First-principles data

compound; symmetry; case; theory; out-of-plane strain normal to (0001) [%]
trigonal ordered Ge₀.₆₂₅Si₀.₃₇₅; P3m1, trigonal; +1.5% biaxial strain in the (0001) plane; DFT-PBE; -0.418
rhombohedral bismuth ruthenium iron oxide Bi₂RuFeO₆; R3, rhombohedral; -1.6% biaxial strain in the (0001) plane; DFT-PBE; 2.531
trigonal ordered W₀.₅Mo₀.₅Te₂; P-3m1, trigonal; +1.5% biaxial strain in the (0001) plane; rev-vdW-DF2; -0.761
Mo2S3Te; P3m1; -3% biaxial strain in the (0001) plane; r2SCAN+D3(BJ); 1.225
trigonal indium gallium aluminum oxide In₂GaAlO₄; P-31m, trigonal; -1% biaxial strain in the (0001) plane; DFT-PBE; 0.213
trigonal selenium; P3₁21, trigonal; +3% biaxial strain in the (0001) plane; PBE+D3(BJ); -1.509
hexagonal ordered Mg₀.₅Zn₀.₅Se; P6₃mc, hexagonal; +2.4% biaxial strain in the (0001) plane; DFT-PBE; -1.754
trigonal AlInPAs; P3m1, trigonal; -0.5% biaxial strain in the (0001) plane; DFT-PBEsol; 0.263
trigonal Al₃NP₂; P3m1, trigonal; +3% biaxial strain in the (0001) plane; DFT-PBE; -1.387
rhombohedral In₅PAs₂Sb₂; R3m, rhombohedral; -1.5% biaxial strain in the (0001) plane; DFT-PBE; 0.868
trigonal yttrium molybdenum selenide YMoSe₃; P3m1, trigonal; +2.4% biaxial strain in the (0001) plane; PBE+D3(BJ); -2.246
NbZr2O6; P-3m1; +3.6% biaxial strain in the (0001) plane; DFT-r2SCAN; -4.403
Rb2CdHfSe4; P-6m2; +0.75% biaxial strain in the (0001) plane; DFT-PBE; -0.773
TaNbVN3; P-6; -4.5% biaxial strain in the (0001) plane; DFT-PBE; 2.520
hexagonal SmCo₂Al₃ intermetallic; P6/mmm, hexagonal; +0.5% biaxial strain in the (0001) plane; DFT-PBEsol; -0.465
trigonal hafnium titanium molybdenum nitride HfTi₂Mo₃N₆; P3m1, trigonal; -0.8% biaxial strain in the (0001) plane; DFT-r2SCAN; 0.486
Ga5PAs4; R3m; +1.5% biaxial strain in the (0001) plane; DFT-PBEsol; -0.665
Pd3Ni3GeSi2; P-6; -2% biaxial strain in the (0001) plane; DFT-PBEsol; 3.098
trigonal vanadium molybdenum nitride VMoN₂; P-3m1, trigonal; -1.5% biaxial strain in the (0001) plane; DFT-PBEsol; 0.721
rhombohedral zirconium tantalum tungsten carbide ZrTa₄W₃C₈; R3m, rhombohedral; -2.4% biaxial strain in the (0001) plane; DFT-PBEsol; 2.136
AuAg3In; R3m; +1.5% biaxial strain in the (0001) plane; DFT-PBEsol; -1.447
hexagonal tungsten niobium oxide WNbO₄; P-6m2, hexagonal; -2% biaxial strain in the (0001) plane; PBE+D3(BJ); 0.844
LuPdIn; P-62m; -2% biaxial strain in the (0001) plane; DFT-r2SCAN; 2.664
In3AsSb2; P3m1; +1.5% biaxial strain in the (0001) plane; DFT-PBEsol; -0.938